HSE06 on r2SCAN geometries gives a Zn atom (bonded to 4 O; 2.62 Å from the defect) at an O vacancy holding one H (charge +1; as H on metal; the missing O was bonded to 2 Ga and 1 Zn; nearest metals Ga at 1.8 Å, Ga at 1.9 Å, Zn at 2.6 Å, Zn at 3.0 Å and Zn at 3.2 Å) in low-density amorphous InGaZnO4 (5.24 g/cm³) (remark: such values missed their lab check; a learned potential made the glass) a quadrupole coupling C_Q of ⁶⁷Zn of -40.0 MHz.
LAK on r2SCAN geometries gives a Zn atom (bonded to 4 O; 3.06 Å from the defect) at an O vacancy holding two H (charge +2; as one H on metal and a hydroxyl; the missing O was bonded to 4 In; nearest metals In at 1.9 Å, In at 2.2 Å, In at 2.3 Å, In at 2.3 Å and Zn at 3.5 Å) in non-crystalline In-Zn oxide of metal composition In:Zn = 1:1 (remark: such values missed their lab check; a learned potential made the glass) a quadrupole coupling C_Q of ⁶⁷Zn of -24.4 MHz.
r2SCAN meta-GGA predicts that a Zn atom (bonded to 4 O at 1.90 to 2.07 Å) in non-crystalline In–Ga–Zn oxide with [In]:[Ga]:[Zn] = 1:1:4 (defect-free, quenched sample 3) (remark: such values missed their lab check; a learned potential made the glass; the sign means little, as η is near 1) has a quadrupole coupling C_Q of ⁶⁷Zn of -21.8 MHz and a field-gradient asymmetry η of 0.96.
r2SCAN meta-GGA gives a Zn atom (neighbours O at 1.97, 2.00 and 2.00 Å; H at 1.76 Å; nearest metal In at 3.08 Å; 1.76 Å from the defect) at an O vacancy holding two H (charge +2; as one H on metal and a hydroxyl; the missing O was bonded to 1 In and 3 Zn; nearest metals In at 2.0 Å, Zn at 2.1 Å, Zn at 2.3 Å, Zn at 2.8 Å and Zn at 3.1 Å) in amorphous In-Ga-Zn oxide (In:Ga:Zn = 3:1:1) (remark: such values missed their lab check; a learned potential made the glass) a quadrupole coupling C_Q of ⁶⁷Zn of 20.0 MHz and a field-gradient asymmetry η of 0.48.
HSE06 on r2SCAN geometries predicts that a Zn atom (bonded to 4 O at 1.90 to 1.99 Å) in amorphous Ga-Zn oxide (Ga:Zn = 2:1) (defect-free, quenched sample 1) (remark: such values missed their lab check; a learned potential made the glass) has a quadrupole coupling C_Q of ⁶⁷Zn of 19.0 MHz.
HSE06 on r2SCAN geometries predicts that a Zn atom (bonded to 4 O; 3.49 Å from the defect) at an O vacancy holding one H (charge -1; as H on metal; the missing O was bonded to 1 In, 1 Ga and 2 Zn; nearest metals Zn at 1.4 Å, Ga at 1.6 Å, Zn at 2.3 Å, In at 2.4 Å and Ga at 3.4 Å) in amorphous In-Ga-Zn oxide (In:Ga:Zn = 1:3:2) (remark: such values missed their lab check; a learned potential made the glass; it may ionize in a larger cell; metals trap two of the electrons, and in HSE06 such forms are almost never as stable as charge +1) has a quadrupole coupling C_Q of ⁶⁷Zn of 20.0 MHz.
r2SCAN meta-GGA gives a Zn atom (bonded to 4 O at 1.90 to 2.14 Å) in non-crystalline In–Ga–Zn oxide with [In]:[Ga]:[Zn] = 1:2:1 (defect-free, quenched sample 3) (remark: such values missed their lab check; a learned potential made the glass; the sign means little, as η is near 1) a quadrupole coupling C_Q of ⁶⁷Zn of -24.7 MHz and a field-gradient asymmetry η of 0.91.
HSE06 on r2SCAN geometries predicts that a Zn atom (bonded to 3 O at 1.86 to 1.90 Å) in non-crystalline In–Ga–Zn oxide with [In]:[Ga]:[Zn] = 1:3:6 (defect-free, quenched sample 4) (remark: such values missed their lab check; a learned potential made the glass) has a quadrupole coupling C_Q of ⁶⁷Zn of 58.0 MHz.